DFT results

With PBE+D3(BJ), we obtain for AgCuF4 in P21/c a formation energy of -1.2 eV per atom.

Calculations on the (010) surface of TiPdSi2 in P21/m (7.0 Å film) with r2SCAN+rVV10 (remark: doubtful: it includes the strain energy of another functional's geometry) yield a surface energy of 1.7 J/m².

Calculations on S substituting for F in LiF2H in R-3m (1 in 16) with DFT-PBE (remark: doubtful) yield a largest spin moment on one atom of 0.157 μB.

With DFT-PBEsol, we obtain for the (110) surface of zinc-blende GaN in F-43m (6.4 Å film) an ionization potential of 5.8 eV. Experimentally, GaN (P63mc) has an ionisation energy of 7.5 eV (p-type; sum of electron affinity and band gap).

Calculations on an As_Ge center (next to 3 Ge and 1 Si) in ordered Ge₂.₅Si₀.₅C in P3m1, no. 156 (substitution level 1/20) with DFT-PBEsol yield a density of states within about 0.4 eV of the Fermi level of 0.176 states/eV per atom.

With PBE+D3, we obtain for C substituting for N in BN in F-43m (1 in 27) (remark: doubtful: it includes the strain energy of another functional's geometry) a substitution energy of 4.4 eV.

With DFT-PBEsol, we obtain for a ZnSiAsBi(112̄0) slab in R3m, no. 160 (film thickness 8.3 Å) a mean distance to the nearest neighbour of 2.425 Å, a distance between the film's outermost nuclei of 6.803 Å and a shortest distance between two atoms of 2.266 Å.

Calculations on Ru3Ni2Si10 in Immm with r2SCAN+rVV10 (remark: doubtful: it includes the strain energy of another functional's geometry) yield a formation energy of -0.3 eV per atom.

Calculations on Cd3Hg3Be5ZnS12 in P31m with DFT-r2SCAN yield a calculated band gap of 1.2 eV.

With PET-MAD-S 1.6 (machine-learned potential), we obtain for a P_Se center in tantalum diselenide in P6₃/mmc, no. 194 (substitution level 1/16) (remark: doubtful: it includes the strain energy of another functional's geometry) a substitution energy of 1.2 eV.

Calculations on a Cu_Li center (next to 2 Fe, 4 Li and 4 N) in lithium iron nitride in C2/c, no. 15 (substitution level 1/12) with DFT-PBEsol (remark: doubtful: it includes the strain energy of another functional's geometry) yield a substitution energy of 1.9 eV.

With DFT (LDA), we obtain for Ti₂VN₃ in I4/mmm, no. 139 a density of states within about 0.2 eV of the Fermi level of 0.555 states/eV per atom.

Calculations on Ti₃CoPt₂GeSi₂ in Amm2, no. 38 with DFT-PBEsol yield a density of 9.367 g/cm³, a mean distance to the nearest neighbour of 2.414 Å, a lattice constant a of 3.779 Å, a lattice constant b of 11.01 Å, a lattice constant c of 6.151 Å and a mean distance from Co to its 12 nearest neighbours of 2.686 Å.

Calculations on a neutral Ga_Al center in Ga₂AlAs₃ in P2₁, no. 4 (supercell size: 24 atoms) with r2SCAN+D3(BJ) yield a calculated widest gap near the Fermi level of 1.213 eV and a calculated gap between filled and empty levels of 1.213 eV.

Calculations on RuCoSi₂ in P2₁, no. 4 with PET-OMat-S (machine-learned potential) yield a shear modulus (Hill average) of 94.56 GPa and a Young's modulus (Hill average) of 245.6 GPa.

Calculations on LuTiB₂O₆ in R3̄, no. 148 with DFT-PBE yield a net magnetic moment of 0.1 μB per atom.

With DFT-PBEsol, we obtain for a HfRe₂(101̄0) slab in P6₃/mmc, no. 194 (film thickness 4.5 Å) a work function of 4.2 eV.

With PBE+D3(BJ), we obtain for a Cd_In center (site 2 of 3) in ordered In₀.₇₅Ga₀.₂₅Te in P3m1, no. 156 (substitution level 1/12) a calculated gap between filled and empty levels of 0.000 eV.

Calculations on a Sn_In center in ordered In₀.₅Al₁.₅O₃ in R3, no. 146 (substitution level 1/4) with DFT-PBEsol yield a lattice constant a of 4.981 Å, a lattice constant c of 13.32 Å, a mean distance from the doped site to its 6 nearest neighbours of 2.221 Å and a change in volume per atom of 0.653 %.

With rev-vdW-DF2, we obtain for a 2D sheet of ordered FeS₀.₅Se₀.₅ in P4mm, no. 99 (N = 3 layers) (remark: doubtful) a density of states within about 0.2 eV of the Fermi level of 0.627 states/eV per atom.

With PBE+D3(BJ), we obtain for a 2D sheet of 1T-tin diselenide in P3̄m1, no. 164 (N = 2 layers) an ionization potential of 5.9 eV.

Calculations on cubic cobalt monogermanide with PBE+rVV10L (remark: doubtful: it includes the strain energy of another functional's geometry) yield a formation energy of -0.2 eV per atom.

Calculations on Nb3C2N in P6322 with AM05 yield a volume of 11 Å³ per atom.

Calculations on a neutral V_H center in a sheet of lithium hydroxide (pure-element reservoirs, 24-atom supercell) with WC yield a formation energy of 3.1 eV.